SevenNet-l3i5 (machine-learned potential) predicts that Sr2Co4CuSb3 (P-4m2) has a shear modulus (Hill average) of 23.43 GPa, a Young's modulus (Hill average) of 63.65 GPa, an elastic constant C11 of 117.1 GPa, an elastic constant C12 of 31.60 GPa, an elastic constant C13 of 70.00 GPa and an elastic constant C33 of 104.6 GPa.